DFT results

Si-substituted GaAlAs2 (P-4m2, 6.25% of the As sublattice, dopant concentration 1.4×10²¹ cm⁻³), non-SOC calculation, ordered alloy host at its undoped r2SCAN lattice constants, periodic neutral impurity array
functional: LAK on r²SCAN geometries
remark: not checked against measurements
depth of the Fermi level below the VBM (pristine host, same hole density, compensating jellium): 0.284 eV

SiH2I2 adsorbed on bare rutile-phase TiO2(110), molecularly adsorbed at 0.87 per nm²
functional: ωB97M-V//r²SCAN+rVV10
remark: not checked against measurements; depends on the slab's thickness; at best metastable, as a reacted form is lower in r2SCAN+rVV10
adsorption energy E_ads (negative = exothermic): -1.01 eV

reaction MoH2(EtCp)2* → MoH2(EtCp)* + (EtCp)* on Mo(110) precovered with 9.1 CO per nm², simulation cell of 1.75 nm² in the surface plane
functional: harmonic transition-state theory on rev-vdW-DF2
remark: this method missed its lab check on clean surfaces' barriers; the barrier may be far too high, as the path may not begin at the reactant's lowest pose; the barrier may be far too high, as the top wasn't joined to the reactant; no saddle, as the path falls straight to the products; may be too fast, as any rise to the separated fragments isn't counted
decadic logarithm of the reactive sticking coefficient at 300 °C in the absence of blocking by the layer: 0.0

sapphire (Al2O3), Cu_i-N_O, charge -1, spin 1/2, about C1 symmetry, nucleus: O with 4 Al at 1.85 to 2.08 Å, 2.08 Å from the atom with the most spin
functional: r²SCAN on HSE06 geometries
remark: this charge is never the stable one; in a test radical the isotropic part was over 25% off the all-electron value
isotropic part of the ¹⁷O hyperfine tensor: -173 MHz
anisotropic ¹⁷O hyperfine coupling constant b (A∥ = a + 2b): -14.3 MHz

aqueous equilibrium [Pb(SO4)(H2O)3] + SO4²⁻ ⇌ [Pb(SO4)2(H2O)3]²⁻, ligand, in any protonation state: sulfate
functional: ωB97M-V/SMD//B3LYP-D4 with no outer waters
remark: this method missed its lab check; the method's mean absolute error on like measurements is 9.3 log units
log K for binding at 25 °C: 4.3
ΔrG° at 25 °C: -24.8 kJ/mol

amorphous In-Ga-Zn oxide (In:Ga:Zn = 1:3:2), O atom (neighbours Zn at 1.90 Å (which has 4 O), Ga at 1.91 Å (5 O), In at 2.16 Å (5 O); 2.44 Å from the defect) at interstitial H (charge -1; as H on metal; nearest metals In at 1.9 Å, Ga at 1.9 Å, Zn at 2.0 Å, Ga at 3.1 Å and Ga at 3.3 Å)
functional: HSE06 ΔSCF on r²SCAN geometries
remark: not checked against measurements; a learned potential made the glass; usually not the lowest form at this charge; without the cell's charged background, about 0.2 eV higher per unit of positive charge
core-electron binding energy shift ΔCEBE of O 1s from the O mean in the defect-free film: -1.04 eV

H-saturated Ge(111) (one H bonded to each top Ge atom) after 1.6 H per nm² has been adsorbed, removal of one surface atom as GeH4(g), lateral cell area of 1.25 nm²
functional: HSE06//r²SCAN+rVV10
remark: not checked against measurements; a rebuilt layer, which a real surface needn't reach; an upper bound
energy of removal at the most favourable site found, using surface ligands where any are needed: 2.64 eV

α-cristobalite SiO2(101) with 4.9 F per nm², intact adsorbed SiMe2(NMe2)2, coverage 0.61 per nm²
functional: r²SCAN on r²SCAN+rVV10 geometries
change in the vacuum energy level from the adsorbate-free to the adsorbate-covered surface: -1.19 eV